First-principles data

Compound  Space group  Case  Theory  Remark  Result  experimental value
K₅AuO₂Se  P4/mmm  -  HSE  without LO-TO splitting  highest Γ-point phonon frequency 607 cm-1  -
CaAl₄As₄Se  R3m  -  GGA-PBEsol  -  ΔEf -0.63 eV/atom  -
SrCaTi₂N₄  P4mm  -  GGA-PBEsol  doubtful  static dielectric constant κ 33.7  -
HfNi₂Si₂  I4/mmm  -  r²SCAN  -  bulk resistivity at room temperature 12.1 μΩ·cm  -
Bi₂CrAlO₆  R3  -  B3PW91  -  largest local magnetic moment (spin contribution) 2.814 μ_B  -
Mg₃Sc₂Au₂Zn  P4̄m2  -  GGA-PBEsol  without LO-TO splitting  highest Γ-point phonon frequency 307 cm-1  -
Sr₂TaNbO₇  Cm  -  AM05  -  computed bandgap energy 4.23 eV  -
MgCaO2  R-3m  -  GGA-PBEsol  -  static dielectric constant κ 13.7  -
orthorhombic tridymite (silica)  C222₁  +1% isotropic strain within the (001) plane  HSE06+BSE  -  binding energy of the first direct exciton 1.378 eV; refractive index n at 589 nm with electron-hole interaction 1.533  unstrained SiO2 (amorphous, fused quartz): refractive index 1.46 (visible); unstrained SiO2 (α-quartz, P3121): exciton binding energy 0.6 eV (single crystal, approximate, absorption edge minus first exciton peak)
GaAlB2Sb4  Pmm2  -  GGA-PBEsol  -  computed bandgap energy 0.00 eV  -
thortveitite-type manganese pyroarsenate  -  -  r²SCAN  not the ground state  net magnetic moment μ 0.91 μ_B/atom  -
K₂NiCl₄  P4/mmm  -  HSEsol  -  computed direct band gap 3.380 eV  -